Calculated properties

| Formula | System | Theory | Remark | Result |
|---|---|---|---|---|
| SiMe3Cl adsorbed on amorphous SiO2 with 4.1 Si-CH3 per nm² | coverage 0.69 per nm², intact | r2SCAN+rVV10 | one small patch, and a learned potential made the glass | smallest interatomic distance between non-bonded adsorbate Cl and surface H atoms 2.76 Å; largest change in Si-Cl bond length on adsorption 0.013 Å |
| SiMe3Cl adsorbed on β-Si3N4(0001) with 6.0 F and 6.0 NH per nm² | adsorbed as the whole molecule, 0.67 per square nanometre | r2SCAN+rVV10 | - | smallest interatomic distance between non-bonded adsorbate Cl and surface H atoms 2.66 Å; largest change in Si-Cl bond length on adsorption 0.019 Å |
| GeCl₄ on OH/H-terminated Si(100)-(2×1), one of each per dimer, with the OH groups all on one side of the dimer row | adsorbed as the whole molecule, 0.85 per square nanometre | r2SCAN+rVV10 | the clean slab may have lower forms; at best metastable, as a reacted form is lower in r2SCAN+rVV10 | smallest interatomic distance between non-bonded adsorbate Cl and surface H atoms 2.61 Å; largest change in Ge-Cl bond length on adsorption 0.015 Å |
| SiCl₄ on NH-covered TiN(111) (θ = 1 ML NH, next-layer N sites) | adsorbed as the whole molecule, 1.08 per square nanometre | r2SCAN+rVV10 | an idealized termination | smallest interatomic distance between non-bonded adsorbate Cl and surface H atoms 2.79 Å; largest change in Si-Cl bond length on adsorption 0.001 Å |